Simulation summary

BiHfSnO6 [P42nm] by DFT-HSE06 => calculated electronic band gap Eg with SOC included 0.00 eV